Computed values

AgPdZr [I4mm, tetragonal] by rev-vdW-DF2 => density of states within about 0.2 eV of the Fermi energy 0.496 states/eV per atom, average band velocity magnitude at EF 4.364 10⁵ m/s
zinc tungsten oxide (001) surface [P21/c, monoclinic], slab thickness = 10.3 Å by LDA => IP 7.55 eV
Mn5Si3-type Y5Si3, La substituting for Y (La_Y) (8-fold site), 1/20 substitution by WC (remark: doubtful: it includes the strain energy of another functional's geometry) => ΔE_sub 0.67 eV
Zn2Hg3Te5 [C2, monoclinic] by SevenNet-l3i5 (machine-learned potential) => ΔEf -0.29 eV per atom
Ca2Rh [Fm-3m], Pt substituting for Rh, 1 in 16 by r2SCAN+SOC => density of states within about 0.4 eV of the Fermi energy 0.606 states/eV per atom
Zn5CdTe6 [P-4m2, tetragonal], Li substituting for Zn (Li_Zn) (site 3 of 3), 1/10 substitution by GGA-PBEsol => ΔE_sub 0.00 eV
Zr2Al [Cmcm] by N12 => mean atomic volume 20.3 A^3/atom
rubidium permanganate (001) surface [Pnma, orthorhombic], slab thickness = 3.8 Å by HSE06 => EA 4.65 eV
Cu3P [P63cm], neutral Cu vacancy (site 3 of 4), 24-atom cell by HSE06 => density of states within about 0.4 eV of the Fermi energy 0.130 states/eV per atom
Sc4TeSe3 [Pm-3m, cubic] by r²SCAN (remark: doubtful: the cell and its end members may not have kept one structure) => ΔE_mix vs. Fm-3m ScSe and Fm-3m ScTe 54.22 meV atom⁻¹
Ga4Zn3PdSr2 [C222, orthorhombic] by r²SCAN => density of states within about 0.4 eV of the Fermi energy 0.387 states/eV per atom
GeO [Pca21] by r2SCANh => calculated energy band gap 2.75 eV
Hf3S4Te2 [C2/m, monoclinic] by r2SCAN+D3(BJ) => calculated energy band gap 0.00 eV
MoRu [C2], (100) surface, 10.5 Å film by GGA-PBEsol => vacuum work function 4.38 eV
Ca4GaP [P4/mmm], neutral P interstitial, 24-atom cell, from the pure elements by SevenNet-0 (machine-learned potential) => defect formation energy -1.07 eV
Hf2Zr2CN [C2] by r²SCAN => volumetric mass density 9.522 g/cc, mean nearest-neighbour distance 2.243 Å, mean Zr–neighbor distance (3 nearest neighbors) 2.272 Å, mean Hf–neighbor distance (3 nearest neighbors) 2.259 Å
2H-niobium(IV) sulfide, F substituting for S (F_S), 1/16 substitution by HSE12s (remark: doubtful: the cells may differ in a second way, such as a distortion that only some of them made, so their differences needn't come from the stated change) => density of states within about 0.4 eV of the Fermi energy 0.465 states/eV per atom
SnZr4Se10, freestanding sheet by mBEEF => calculated max. energy gap near EF 0.832 eV, calculated gap between the highest occupied and lowest unoccupied levels 0.832 eV
Ag2TeS3 [Cc], Se substituting for S (site 3 of 3), 4.17% Se by DD-RSH-CAM (remark: doubtful: the k-points may have missed a band edge, or a crossing of bands) => calculated max. energy gap near EF 2.828 eV, calculated gap between the highest occupied and lowest unoccupied levels 2.828 eV
Nb2Fe3Al [P63/mmc] by PET-OMat-S (machine-learned potential) => compression modulus 181 GPa
Sc2Mn3Zn4 [Fmmm] by GGA-PBEsol => density of states within about 0.4 eV of the Fermi energy 0.714 states/eV per atom
Pt2Te [P63/mmc], (0001) surface, 8.7 Å film by mBEEF (remark: doubtful: it includes the strain energy of another functional's geometry) => surface energy per unit area 1.93 J/m2
Al8W3 (100) surface [C2/m, monoclinic], slab thickness = 13.4 Å by r²SCAN => calculated energy band gap 0.00 eV
Sr4GeSeI2 [P2/m, monoclinic], neutral Se monovacancy (V_Se), 32-atom supercell by HSE06 => calculated max. energy gap near EF 0.737 eV, calculated gap between the highest occupied and lowest unoccupied levels 0.737 eV
In8NAs7 [R3] by PET-OMat-S (machine-learned potential) => θD from elastic constants 226.9 K
SnLa2O, (001)-oriented slab, thickness t ≈ 9 Å (ordered-cell indices), Lu substitution at the outermost La sites by optB88-vdW => vacuum work function 3.66 eV
Ca2CrPO7 [Cm], neutral Ca vacancy, 33-atom cell by HISS => calculated gap between the highest occupied and lowest unoccupied levels 1.677 eV, M_tot per cell 1 μB, maximum spin magnetic moment on a single atom 0.812 μB
Pt3Yb [Pm-3m, cubic] by SOGGA (remark: 4f levels left out) => calculated energy band gap 0.00 eV
PtEuGe3 [I4mm, tetragonal] by optPBE-vdW (remark: doubtful) => density of states within about 0.2 eV of the Fermi energy 0.627 states/eV per atom, spin polarization P close to the Fermi level 45.43 %
Hg4CdSSe4 (010) surface [Imm2, orthorhombic], slab thickness = 8.6 Å by r²SCAN => EA 4.70 eV
Cu2HgSiSTe3 [Cm], As substituting for Te (site 1 of 2), 1 in 12 by GGA-PBEsol => ΔE_sub 0.47 eV
GaCuPdCa [R3m, rhombohedral], neutral antisite Pd on the Ca sublattice (Pd_Ca), 32-atom simulation cell, with respect to the elemental phases by PET-OMat-S (machine-learned potential) => defect formation energy 1.93 eV